Computed values

Within Boltzmann equation in r2SCAN+U, with La's mass set to 209, Ga1 La1 Mn1 O5 (Pbam) (temperature: 300, mass of: La, mass: 209.0) (remark: without scattering by spins) is found to have a r2SCAN+U Boltzmann-transport lattice thermal conductivity κ_lat at room temperature, averaged over x, y and z, with the mass of one element artificially changed of 12.10 W/(m K), a lattice thermal conductivity along the most conductive direction at room temperature from the Boltzmann transport equation (r2SCAN+U, atomic mass of one element changed) of 12.37 W/(m K), a lowest directional κ_L at room temperature (r2SCAN+U, phonon BTE, one element's mass altered) of 11.70 W/(m K), a ratio of κ_ph in the most conductive direction to that in the least conductive at room temperature with one element assigned a different mass (BTE, r2SCAN with Hubbard U) of 1.06, an average isotopically pure lattice thermal conductivity at room temperature (BTE, r2SCAN+U, atomic mass of one element modified) of 12.19 W/(m K) and a κ_L along a at room temperature (r2SCAN+U BTE, one element's mass changed) of 11.70 W/(m K).
Within Boltzmann equation in r2SCAN+U, with V's mass set to 69.7, Ga4 O9 V2 (P-3c1) (temperature: 300, mass of: V, mass: 69.7) (remark: without scattering by spins) is found to have a r2SCAN+U Boltzmann-transport lattice thermal conductivity κ_lat at room temperature, averaged over x, y and z, with the mass of one element artificially changed of 6.23 W/(m K), a lattice thermal conductivity along the most conductive direction at room temperature from the Boltzmann transport equation (r2SCAN+U, atomic mass of one element changed) of 8.59 W/(m K), a lowest directional κ_L at room temperature (r2SCAN+U, phonon BTE, one element's mass altered) of 5.04 W/(m K), a ratio of κ_ph in the most conductive direction to that in the least conductive at room temperature with one element assigned a different mass (BTE, r2SCAN with Hubbard U) of 1.70, an average isotopically pure lattice thermal conductivity at room temperature (BTE, r2SCAN+U, atomic mass of one element modified) of 6.30 W/(m K) and a κ_L along a at room temperature (r2SCAN+U BTE, one element's mass changed) of 5.04 W/(m K).
gallium vanadate (Cmcm) (temperature: 300, mass of: Ga, mass: 52.0) was studied in Boltzmann equation in r2SCAN+U, with Ga's mass set to 52, where its r2SCAN+U Boltzmann-transport lattice thermal conductivity κ_lat at room temperature, averaged over x, y and z, with the mass of one element artificially changed equals 13.58 W/(m K), its lattice thermal conductivity along the most conductive direction at room temperature from the Boltzmann transport equation (r2SCAN+U, atomic mass of one element changed) equals 16.45 W/(m K), its lowest directional κ_L at room temperature (r2SCAN+U, phonon BTE, one element's mass altered) equals 11.73 W/(m K), its ratio of κ_ph in the most conductive direction to that in the least conductive at room temperature with one element assigned a different mass (BTE, r2SCAN with Hubbard U) equals 1.40, its average isotopically pure lattice thermal conductivity at room temperature (BTE, r2SCAN+U, atomic mass of one element modified) equals 13.64 W/(m K) and its mean fractional linewidth ⟨Γ/ω⟩ at room temperature from the phonon BTE (r2SCAN+U, one element assigned a different mass) equals 1.52 %.
B1 Ba1 Cu1 O5 Tb1 (P4bm) (temperature: 300, mass of: Ba, mass: 40.0) was studied in Boltzmann equation in r2SCAN+U, with Ba's mass set to 40 (remark: without scattering by spins), where its r2SCAN+U Boltzmann-transport lattice thermal conductivity κ_lat at room temperature, averaged over x, y and z, with the mass of one element artificially changed equals 3.54 W/(m K), its lattice thermal conductivity along the most conductive direction at room temperature from the Boltzmann transport equation (r2SCAN+U, atomic mass of one element changed) equals 4.40 W/(m K), its lowest directional κ_L at room temperature (r2SCAN+U, phonon BTE, one element's mass altered) equals 1.81 W/(m K), its ratio of κ_ph in the most conductive direction to that in the least conductive at room temperature with one element assigned a different mass (BTE, r2SCAN with Hubbard U) equals 2.43, its average isotopically pure lattice thermal conductivity at room temperature (BTE, r2SCAN+U, atomic mass of one element modified) equals 3.57 W/(m K) and its κ_L along a at room temperature (r2SCAN+U BTE, one element's mass changed) equals 4.40 W/(m K).
Mg4 O5 V1 (I4/m) (temperature: 300, mass of: V, mass: 24.3) was studied in Boltzmann equation in r2SCAN+U, with V's mass set to 24.3 (remark: without scattering by spins), where its r2SCAN+U Boltzmann-transport lattice thermal conductivity κ_lat at room temperature, averaged over x, y and z, with the mass of one element artificially changed equals 38.77 W/(m K), its lattice thermal conductivity along the most conductive direction at room temperature from the Boltzmann transport equation (r2SCAN+U, atomic mass of one element changed) equals 39.20 W/(m K), its lowest directional κ_L at room temperature (r2SCAN+U, phonon BTE, one element's mass altered) equals 37.89 W/(m K), its ratio of κ_ph in the most conductive direction to that in the least conductive at room temperature with one element assigned a different mass (BTE, r2SCAN with Hubbard U) equals 1.03, its average isotopically pure lattice thermal conductivity at room temperature (BTE, r2SCAN+U, atomic mass of one element modified) equals 41.91 W/(m K) and its κ_L along a at room temperature (r2SCAN+U BTE, one element's mass changed) equals 39.20 W/(m K).
MgMo2O4 (Fd-3m) (temperature: 300, mass of: Mg, mass: 300.0) was studied in Boltzmann equation in r2SCAN+U, with Mg's mass set to 300 (remark: without scattering by spins), where its r2SCAN+U Boltzmann-transport lattice thermal conductivity κ_lat at room temperature, averaged over x, y and z, with the mass of one element artificially changed equals 16.92 W/(m K), its lattice thermal conductivity along the most conductive direction at room temperature from the Boltzmann transport equation (r2SCAN+U, atomic mass of one element changed) equals 16.92 W/(m K), its lowest directional κ_L at room temperature (r2SCAN+U, phonon BTE, one element's mass altered) equals 16.92 W/(m K), its ratio of κ_ph in the most conductive direction to that in the least conductive at room temperature with one element assigned a different mass (BTE, r2SCAN with Hubbard U) equals 1.00, its average isotopically pure lattice thermal conductivity at room temperature (BTE, r2SCAN+U, atomic mass of one element modified) equals 18.82 W/(m K) and its κ_L along a at room temperature (r2SCAN+U BTE, one element's mass changed) equals 16.92 W/(m K).
Within Boltzmann equation in r2SCAN+U, with Ca's mass set to 20, Ca1 O5 V2 (Pmmn) (temperature: 300, mass of: Ca, mass: 20.0) (remark: without scattering by spins) is found to have a r2SCAN+U Boltzmann-transport lattice thermal conductivity κ_lat at room temperature, averaged over x, y and z, with the mass of one element artificially changed of 7.01 W/(m K), a lattice thermal conductivity along the most conductive direction at room temperature from the Boltzmann transport equation (r2SCAN+U, atomic mass of one element changed) of 9.19 W/(m K), a lowest directional κ_L at room temperature (r2SCAN+U, phonon BTE, one element's mass altered) of 4.74 W/(m K), a ratio of κ_ph in the most conductive direction to that in the least conductive at room temperature with one element assigned a different mass (BTE, r2SCAN with Hubbard U) of 1.94, an average isotopically pure lattice thermal conductivity at room temperature (BTE, r2SCAN+U, atomic mass of one element modified) of 7.04 W/(m K) and a κ_L along a at room temperature (r2SCAN+U BTE, one element's mass changed) of 7.09 W/(m K).
gallium antimonate (Cmmm) (temperature: 300, grain: 20, mass of: Ga, mass: 52.0) was studied in Boltzmann equation in r2SCAN+U, with Ga's mass set to 52, where its r2SCAN+U Boltzmann-transport lattice thermal conductivity κ_lat at room temperature, averaged over x, y and z, with the mass of one element artificially changed equals 34.49 W/(m K), its lattice thermal conductivity along the most conductive direction at room temperature from the Boltzmann transport equation (r2SCAN+U, atomic mass of one element changed) equals 47.83 W/(m K), its lowest directional κ_L at room temperature (r2SCAN+U, phonon BTE, one element's mass altered) equals 18.89 W/(m K), its ratio of κ_ph in the most conductive direction to that in the least conductive at room temperature with one element assigned a different mass (BTE, r2SCAN with Hubbard U) equals 2.53, its average isotopically pure lattice thermal conductivity at room temperature (BTE, r2SCAN+U, atomic mass of one element modified) equals 34.88 W/(m K) and its mean fractional linewidth ⟨Γ/ω⟩ at room temperature from the phonon BTE (r2SCAN+U, one element assigned a different mass) equals 0.93 %.
CrVO4-type vanadium(III) phosphate (temperature: 300, mass of: V, mass: 300.0) was studied in Boltzmann equation in r2SCAN+U, with V's mass set to 300 (remark: without scattering by spins), where its r2SCAN+U Boltzmann-transport lattice thermal conductivity κ_lat at room temperature, averaged over x, y and z, with the mass of one element artificially changed equals 18.30 W/(m K), its lattice thermal conductivity along the most conductive direction at room temperature from the Boltzmann transport equation (r2SCAN+U, atomic mass of one element changed) equals 21.60 W/(m K), its lowest directional κ_L at room temperature (r2SCAN+U, phonon BTE, one element's mass altered) equals 15.36 W/(m K), its ratio of κ_ph in the most conductive direction to that in the least conductive at room temperature with one element assigned a different mass (BTE, r2SCAN with Hubbard U) equals 1.41, its average isotopically pure lattice thermal conductivity at room temperature (BTE, r2SCAN+U, atomic mass of one element modified) equals 18.31 W/(m K) and its κ_L along a at room temperature (r2SCAN+U BTE, one element's mass changed) equals 21.60 W/(m K).
Within Boltzmann equation in r2SCAN+U, with Gd's mass set to 88.9, monoclinic Gd2MoO6 (temperature: 300, grain: 20, mass of: Gd, mass: 88.9) (remark: without scattering by spins) is found to have a r2SCAN+U Boltzmann-transport lattice thermal conductivity κ_lat at room temperature, averaged over x, y and z, with the mass of one element artificially changed of 2.91 W/(m K), a lattice thermal conductivity along the most conductive direction at room temperature from the Boltzmann transport equation (r2SCAN+U, atomic mass of one element changed) of 3.53 W/(m K), a lowest directional κ_L at room temperature (r2SCAN+U, phonon BTE, one element's mass altered) of 2.50 W/(m K), a ratio of κ_ph in the most conductive direction to that in the least conductive at room temperature with one element assigned a different mass (BTE, r2SCAN with Hubbard U) of 1.41, an average isotopically pure lattice thermal conductivity at room temperature (BTE, r2SCAN+U, atomic mass of one element modified) of 2.92 W/(m K) and a κ_L along a at room temperature (r2SCAN+U BTE, one element's mass changed) of 2.70 W/(m K).
PtVO4 (I41md) (temperature: 300, mass of: Pt, mass: 51.0) was studied in Boltzmann equation in r2SCAN+U, with Pt's mass set to 51 (remark: without scattering by spins), where its r2SCAN+U Boltzmann-transport lattice thermal conductivity κ_lat at room temperature, averaged over x, y and z, with the mass of one element artificially changed equals 24.87 W/(m K), its lattice thermal conductivity along the most conductive direction at room temperature from the Boltzmann transport equation (r2SCAN+U, atomic mass of one element changed) equals 32.97 W/(m K), its lowest directional κ_L at room temperature (r2SCAN+U, phonon BTE, one element's mass altered) equals 20.83 W/(m K), its ratio of κ_ph in the most conductive direction to that in the least conductive at room temperature with one element assigned a different mass (BTE, r2SCAN with Hubbard U) equals 1.58, its average isotopically pure lattice thermal conductivity at room temperature (BTE, r2SCAN+U, atomic mass of one element modified) equals 24.91 W/(m K) and its κ_L along a at room temperature (r2SCAN+U BTE, one element's mass changed) equals 20.83 W/(m K).
Within Boltzmann equation in r2SCAN+U, with In's mass set to 27, Bi1 In1 Mn1 O5 (Pbam) (temperature: 300, mass of: In, mass: 27.0) (remark: without scattering by spins) is found to have a r2SCAN+U Boltzmann-transport lattice thermal conductivity κ_lat at room temperature, averaged over x, y and z, with the mass of one element artificially changed of 4.04 W/(m K), a lattice thermal conductivity along the most conductive direction at room temperature from the Boltzmann transport equation (r2SCAN+U, atomic mass of one element changed) of 5.33 W/(m K), a lowest directional κ_L at room temperature (r2SCAN+U, phonon BTE, one element's mass altered) of 3.12 W/(m K), a ratio of κ_ph in the most conductive direction to that in the least conductive at room temperature with one element assigned a different mass (BTE, r2SCAN with Hubbard U) of 1.71, an average isotopically pure lattice thermal conductivity at room temperature (BTE, r2SCAN+U, atomic mass of one element modified) of 4.06 W/(m K) and a κ_L along a at room temperature (r2SCAN+U BTE, one element's mass changed) of 3.67 W/(m K).
A-site-ordered perovskite YCu3Mn4O12 (temperature: 300, mass of: Y, mass: 200.0) was studied in Boltzmann equation in r2SCAN+U, with Y's mass set to 200 (remark: without scattering by electrons or spins; metallic, and in good metals electrons carry most of the heat; the lattice part leaves out scattering by electrons, so may be too high), where its r2SCAN+U Boltzmann-transport lattice thermal conductivity κ_lat at room temperature, averaged over x, y and z, with the mass of one element artificially changed equals 6.53 W/(m K), its lattice thermal conductivity along the most conductive direction at room temperature from the Boltzmann transport equation (r2SCAN+U, atomic mass of one element changed) equals 6.53 W/(m K), its lowest directional κ_L at room temperature (r2SCAN+U, phonon BTE, one element's mass altered) equals 6.53 W/(m K), its ratio of κ_ph in the most conductive direction to that in the least conductive at room temperature with one element assigned a different mass (BTE, r2SCAN with Hubbard U) equals 1.00, its average isotopically pure lattice thermal conductivity at room temperature (BTE, r2SCAN+U, atomic mass of one element modified) equals 6.59 W/(m K) and its κ_L along a at room temperature (r2SCAN+U BTE, one element's mass changed) equals 6.53 W/(m K).
delafossite CuRhO2 (R-3m) (temperature: 300, mass of: Rh, mass: 69.7) was studied in Boltzmann equation in r2SCAN+U, with Rh's mass set to 69.7, where its r2SCAN+U Boltzmann-transport lattice thermal conductivity κ_lat at room temperature, averaged over x, y and z, with the mass of one element artificially changed equals 75.22 W/(m K), its lattice thermal conductivity along the most conductive direction at room temperature from the Boltzmann transport equation (r2SCAN+U, atomic mass of one element changed) equals 78.68 W/(m K), its lowest directional κ_L at room temperature (r2SCAN+U, phonon BTE, one element's mass altered) equals 68.32 W/(m K), its ratio of κ_ph in the most conductive direction to that in the least conductive at room temperature with one element assigned a different mass (BTE, r2SCAN with Hubbard U) equals 1.15, its average isotopically pure lattice thermal conductivity at room temperature (BTE, r2SCAN+U, atomic mass of one element modified) equals 77.68 W/(m K) and its mean fractional linewidth ⟨Γ/ω⟩ at room temperature from the phonon BTE (r2SCAN+U, one element assigned a different mass) equals 0.74 %.
Within Boltzmann equation in r2SCAN+U, with Fe's mass set to 300, MgFeCrO4 (Imma) (temperature: 300, mass of: Fe, mass: 300.0) (remark: without scattering by spins) is found to have a r2SCAN+U Boltzmann-transport lattice thermal conductivity κ_lat at room temperature, averaged over x, y and z, with the mass of one element artificially changed of 20.75 W/(m K), a lattice thermal conductivity along the most conductive direction at room temperature from the Boltzmann transport equation (r2SCAN+U, atomic mass of one element changed) of 21.75 W/(m K), a lowest directional κ_L at room temperature (r2SCAN+U, phonon BTE, one element's mass altered) of 19.14 W/(m K), a ratio of κ_ph in the most conductive direction to that in the least conductive at room temperature with one element assigned a different mass (BTE, r2SCAN with Hubbard U) of 1.14, an average isotopically pure lattice thermal conductivity at room temperature (BTE, r2SCAN+U, atomic mass of one element modified) of 21.12 W/(m K) and a κ_L along a at room temperature (r2SCAN+U BTE, one element's mass changed) of 21.75 W/(m K).
Li4Mn3O8 (C2/m) (temperature: 300, mass of: Li, mass: 1.5) was studied in Boltzmann equation in r2SCAN+U, with Li's mass set to 1.5 (remark: without scattering by spins), where its r2SCAN+U Boltzmann-transport lattice thermal conductivity κ_lat at room temperature, averaged over x, y and z, with the mass of one element artificially changed equals 11.17 W/(m K), its lattice thermal conductivity along the most conductive direction at room temperature from the Boltzmann transport equation (r2SCAN+U, atomic mass of one element changed) equals 14.96 W/(m K), its lowest directional κ_L at room temperature (r2SCAN+U, phonon BTE, one element's mass altered) equals 4.33 W/(m K), its ratio of κ_ph in the most conductive direction to that in the least conductive at room temperature with one element assigned a different mass (BTE, r2SCAN with Hubbard U) equals 3.46, its average isotopically pure lattice thermal conductivity at room temperature (BTE, r2SCAN+U, atomic mass of one element modified) equals 11.19 W/(m K) and its κ_L along a at room temperature (r2SCAN+U BTE, one element's mass changed) equals 14.94 W/(m K).
Within Boltzmann equation in r2SCAN+U, with Cd's mass set to 63.5, Cd1 Cu9 O26 Rb2 V6 (Pm) (temperature: 300, mass of: Cd, mass: 63.5) (remark: without scattering by spins) is found to have a r2SCAN+U Boltzmann-transport lattice thermal conductivity κ_lat at room temperature, averaged over x, y and z, with the mass of one element artificially changed of 1.02 W/(m K), a lattice thermal conductivity along the most conductive direction at room temperature from the Boltzmann transport equation (r2SCAN+U, atomic mass of one element changed) of 1.34 W/(m K), a lowest directional κ_L at room temperature (r2SCAN+U, phonon BTE, one element's mass altered) of 0.63 W/(m K), a ratio of κ_ph in the most conductive direction to that in the least conductive at room temperature with one element assigned a different mass (BTE, r2SCAN with Hubbard U) of 2.13, an average isotopically pure lattice thermal conductivity at room temperature (BTE, r2SCAN+U, atomic mass of one element modified) of 1.02 W/(m K) and a κ_L along a at room temperature (r2SCAN+U BTE, one element's mass changed) of 1.34 W/(m K).
Within Boltzmann equation in r2SCAN+U, with Cu's mass set to 8, tetragonal spinel copper(II) chromite (temperature: 300, mass of: Cu, mass: 8.0) (remark: without scattering by spins) is found to have a r2SCAN+U Boltzmann-transport lattice thermal conductivity κ_lat at room temperature, averaged over x, y and z, with the mass of one element artificially changed of 15.87 W/(m K), a lattice thermal conductivity along the most conductive direction at room temperature from the Boltzmann transport equation (r2SCAN+U, atomic mass of one element changed) of 16.73 W/(m K), a lowest directional κ_L at room temperature (r2SCAN+U, phonon BTE, one element's mass altered) of 14.16 W/(m K), a ratio of κ_ph in the most conductive direction to that in the least conductive at room temperature with one element assigned a different mass (BTE, r2SCAN with Hubbard U) of 1.18, an average isotopically pure lattice thermal conductivity at room temperature (BTE, r2SCAN+U, atomic mass of one element modified) of 15.95 W/(m K) and a κ_L along a at room temperature (r2SCAN+U BTE, one element's mass changed) of 16.73 W/(m K).
Within Boltzmann equation in r2SCAN+U, with Ba's mass set to 87.6, double perovskite Ba2NiMoO6 (Fm-3m) (temperature: 300, grain: 50, mass of: Ba, mass: 87.6) (remark: without scattering by spins) is found to have a r2SCAN+U Boltzmann-transport lattice thermal conductivity κ_lat at room temperature, averaged over x, y and z, with the mass of one element artificially changed of 7.63 W/(m K), a lattice thermal conductivity along the most conductive direction at room temperature from the Boltzmann transport equation (r2SCAN+U, atomic mass of one element changed) of 7.63 W/(m K), a lowest directional κ_L at room temperature (r2SCAN+U, phonon BTE, one element's mass altered) of 7.63 W/(m K), a ratio of κ_ph in the most conductive direction to that in the least conductive at room temperature with one element assigned a different mass (BTE, r2SCAN with Hubbard U) of 1.00, an average isotopically pure lattice thermal conductivity at room temperature (BTE, r2SCAN+U, atomic mass of one element modified) of 7.78 W/(m K) and a κ_L along a at room temperature (r2SCAN+U BTE, one element's mass changed) of 7.63 W/(m K).
FeTi2O5 (Cmcm) (temperature: 300, mass of: Ti, mass: 157.2) was studied in Boltzmann equation in r2SCAN+U, with Ti's mass set to 157.2 (remark: without scattering by spins), where its r2SCAN+U Boltzmann-transport lattice thermal conductivity κ_lat at room temperature, averaged over x, y and z, with the mass of one element artificially changed equals 6.89 W/(m K), its lattice thermal conductivity along the most conductive direction at room temperature from the Boltzmann transport equation (r2SCAN+U, atomic mass of one element changed) equals 8.21 W/(m K), its lowest directional κ_L at room temperature (r2SCAN+U, phonon BTE, one element's mass altered) equals 5.95 W/(m K), its ratio of κ_ph in the most conductive direction to that in the least conductive at room temperature with one element assigned a different mass (BTE, r2SCAN with Hubbard U) equals 1.38, its average isotopically pure lattice thermal conductivity at room temperature (BTE, r2SCAN+U, atomic mass of one element modified) equals 6.93 W/(m K) and its κ_L along a at room temperature (r2SCAN+U BTE, one element's mass changed) equals 8.21 W/(m K).
F6 Li2 V1 (P4_2/mnm) (temperature: 300, mass of: Li, mass: 100.0) was studied in Boltzmann equation in r2SCAN+U, with Li's mass set to 100 (remark: without scattering by spins), where its r2SCAN+U Boltzmann-transport lattice thermal conductivity κ_lat at room temperature, averaged over x, y and z, with the mass of one element artificially changed equals 1.47 W/(m K), its lattice thermal conductivity along the most conductive direction at room temperature from the Boltzmann transport equation (r2SCAN+U, atomic mass of one element changed) equals 1.56 W/(m K), its lowest directional κ_L at room temperature (r2SCAN+U, phonon BTE, one element's mass altered) equals 1.28 W/(m K), its ratio of κ_ph in the most conductive direction to that in the least conductive at room temperature with one element assigned a different mass (BTE, r2SCAN with Hubbard U) equals 1.22, its average isotopically pure lattice thermal conductivity at room temperature (BTE, r2SCAN+U, atomic mass of one element modified) equals 1.48 W/(m K) and its κ_L along a at room temperature (r2SCAN+U BTE, one element's mass changed) equals 1.56 W/(m K).
Ca2V3O8 (C2/m) (temperature: 300, mass of: Ca, mass: 300.0) was studied in Boltzmann equation in r2SCAN+U, with Ca's mass set to 300 (remark: without scattering by spins), where its r2SCAN+U Boltzmann-transport lattice thermal conductivity κ_lat at room temperature, averaged over x, y and z, with the mass of one element artificially changed equals 4.41 W/(m K), its lattice thermal conductivity along the most conductive direction at room temperature from the Boltzmann transport equation (r2SCAN+U, atomic mass of one element changed) equals 4.97 W/(m K), its lowest directional κ_L at room temperature (r2SCAN+U, phonon BTE, one element's mass altered) equals 3.93 W/(m K), its ratio of κ_ph in the most conductive direction to that in the least conductive at room temperature with one element assigned a different mass (BTE, r2SCAN with Hubbard U) equals 1.27, its average isotopically pure lattice thermal conductivity at room temperature (BTE, r2SCAN+U, atomic mass of one element modified) equals 4.48 W/(m K) and its κ_L along a at room temperature (r2SCAN+U BTE, one element's mass changed) equals 4.48 W/(m K).
Cr1 O6 Sb1 Ti1 (P4_2nm) (temperature: 300, mass of: Sb, mass: 50.0) was studied in Boltzmann equation in r2SCAN+U, with Sb's mass set to 50 (remark: without scattering by spins), where its r2SCAN+U Boltzmann-transport lattice thermal conductivity κ_lat at room temperature, averaged over x, y and z, with the mass of one element artificially changed equals 25.98 W/(m K), its lattice thermal conductivity along the most conductive direction at room temperature from the Boltzmann transport equation (r2SCAN+U, atomic mass of one element changed) equals 30.47 W/(m K), its lowest directional κ_L at room temperature (r2SCAN+U, phonon BTE, one element's mass altered) equals 23.73 W/(m K), its ratio of κ_ph in the most conductive direction to that in the least conductive at room temperature with one element assigned a different mass (BTE, r2SCAN with Hubbard U) equals 1.28, its average isotopically pure lattice thermal conductivity at room temperature (BTE, r2SCAN+U, atomic mass of one element modified) equals 26.28 W/(m K) and its κ_L along a at room temperature (r2SCAN+U BTE, one element's mass changed) equals 23.73 W/(m K).
antipovite (Cu5O2(PO4)2) (temperature: 300, mass of: P, mass: 74.9) was studied in Boltzmann equation in r2SCAN+U, with P's mass set to 74.9 (remark: without scattering by spins), where its r2SCAN+U Boltzmann-transport lattice thermal conductivity κ_lat at room temperature, averaged over x, y and z, with the mass of one element artificially changed equals 1.61 W/(m K), its lattice thermal conductivity along the most conductive direction at room temperature from the Boltzmann transport equation (r2SCAN+U, atomic mass of one element changed) equals 2.16 W/(m K), its lowest directional κ_L at room temperature (r2SCAN+U, phonon BTE, one element's mass altered) equals 1.00 W/(m K), its ratio of κ_ph in the most conductive direction to that in the least conductive at room temperature with one element assigned a different mass (BTE, r2SCAN with Hubbard U) equals 2.17, its average isotopically pure lattice thermal conductivity at room temperature (BTE, r2SCAN+U, atomic mass of one element modified) equals 1.62 W/(m K) and its κ_L along a at room temperature (r2SCAN+U BTE, one element's mass changed) equals 1.84 W/(m K).